Crystal & System & Theory & Remark & Formation energy of the added O (relative to O2 at 0 K, uncorrected) [eV] \\
\hline
short-circuited Mo(110)/Hf₀.₅Zr₀.₅O₂(001)/Mo(110) capacitor with a polar Pca2_1 film & 8 cation planes, ordered alloy, bcc Mo strained to the film, abrupt single-domain model, polarization relative to cubic fluorite, pointing from bottom to top, one extra O atom between cation planes 5 and 6 from the bottom, one per 79 Å², neutral cell & RPBE on r²SCAN+rVV10 geometries & not checked against measurements; the added atom left the layer that it was put in; the defect may be spread over several sites; includes a change in the film far from the defect & -3.17 \\